{"formula": "bimolecular gas-phase abstraction step SiCl3 + SiH2I2 → SiCl3I + SiH2I", "xc": "transition-state theory with Eckart tunneling on ωB97M-V//ωB97X-D3(BJ)", "log10 of the reaction probability per collision (100 °C, high-pressure limit)": -7.1, "log10 of the reaction probability per collision (200 °C, high-pressure limit)": -6.6, "log10 of the reaction probability per collision (300 °C, high-pressure limit)": -6.3, "log10 of the reaction probability per collision (400 °C, high-pressure limit)": -6.1}
{"formula": "gas-phase reaction AlMeCl2(thf) → AlMeCl2 + THF", "case": "thf: tetrahydrofuran", "xc": "a collision-limit estimate on PBE0-D3(BJ)", "remark": "not checked against measurements", "log10 of an upper bound on the high-pressure rate constant in s⁻¹ (200 °C)": 5.2, "log10 of an upper bound on the high-pressure rate constant in s⁻¹ (300 °C)": 7.6, "log10 of an upper bound on the high-pressure rate constant in s⁻¹ (400 °C)": 9.3}
{"formula": "OsAl", "sg": "Pm-3m, No. 221", "case": "K diffusing by the vacancy mechanism, Al-site substitutional–vacancy pair, vacancy also on the Al site", "xc": "RPBE on r²SCAN geometries", "remark": "not checked against measurements; activation energies built on it missed their lab check", "migration barrier (in all three dimensions) [eV]": 3.82, "top of the highest hop in which the guest moves (above the lowest guest-vacancy pair) [eV]": 3.82}
{"formula": "4H-SiC(0001)/Al2O3 interface structure", "case": "Al atom (bonded to 5 O at 1.84 to 1.98 Å; 3.0 Å from the defect's centre; 1.7 Å into the amorphous Al2O3 from the interface at the Si face (0001) of 4H-SiC) at interstitial H (charge +1; 1.2 Å into the amorphous Al2O3 from the interface at the Si face (0001) of 4H-SiC) in a stack", "xc": "PBEsol ΔSCF on HSE06 geometries", "remark": "atoms' shifts narrowly missed their lab check; one small model of the interface; the frozen core made Al's shifts 12% off in test molecules", "core-level Al 2p binding-energy shift (relative to the same atom without the defect) [eV]": 0.18, "initial-state part of the Al 2p shift (relative to the same atom without the defect) [eV]": 0.19, "final-state (screening) part of the Al 2p shift (relative to the same atom without the defect) [eV]": -0.01}